{"formula": "Te2SeO7", "sg": "Pmn21", "case": "orbitals: O Se Te", "xc": "r2SCAN+D3", "Te p contribution to the monolayer conduction band minimum [%]": 43}
{"formula": "InGeTe", "sg": "R-3m", "case": "orbitals: Ge In Te", "xc": "r2SCAN+rVV10", "Te p contribution to the monolayer conduction band minimum [%]": 9}